DFT results

Compound  Case  Theory  Result
single gas-phase pair of neutral Ne and Si atoms  lowest-energy electronic solution found  scalar-relativistic r²SCAN  relative energy E_rel of the second-lowest vs. the lowest electronic configuration found at 0.1 Å 0.37 eV; relative energy E_rel of the second-lowest vs. the lowest electronic configuration found at 2.2 Å 0.83 eV; relative energy E_rel of the second-lowest vs. the lowest electronic configuration found at 2.4 Å 0.53 eV; relative energy E_rel of the second-lowest vs. the lowest electronic configuration found at 2.6 Å 0.33 eV; relative energy E_rel of the second-lowest vs. the lowest electronic configuration found at 2.8 Å 0.20 eV
single gas-phase pair of neutral C and Lu atoms  lowest-energy electronic solution found  scalar-relativistic r²SCAN  relative energy E_rel of the second-lowest vs. the lowest electronic configuration found at 0.2 Å 0.91 eV; relative energy E_rel of the second-lowest vs. the lowest electronic configuration found at 0.25 Å 0.40 eV; relative energy E_rel of the second-lowest vs. the lowest electronic configuration found at 0.3 Å 0.42 eV; relative energy E_rel of the second-lowest vs. the lowest electronic configuration found at 0.6 Å 0.20 eV; relative energy E_rel of the second-lowest vs. the lowest electronic configuration found at 0.7 Å 0.40 eV; relative energy E_rel of the second-lowest vs. the lowest electronic configuration found at 0.8 Å 0.83 eV
an isolated pair of neutral As and Ru atoms  lowest electronic state found  scalar-relativistic r²SCAN  relative energy E_rel of the second-lowest vs. the lowest electronic configuration found at 2 Å 0.03 eV
an isolated pair of neutral S and W atoms  lowest electronic state found  scalar-relativistic r²SCAN  relative energy E_rel of the second-lowest vs. the lowest electronic configuration found at 1.5 Å 0.83 eV; relative energy E_rel of the second-lowest vs. the lowest electronic configuration found at 1.6 Å 0.84 eV; relative energy E_rel of the second-lowest vs. the lowest electronic configuration found at 1.8 Å 0.36 eV; relative energy E_rel of the second-lowest vs. the lowest electronic configuration found at 2 Å 0.17 eV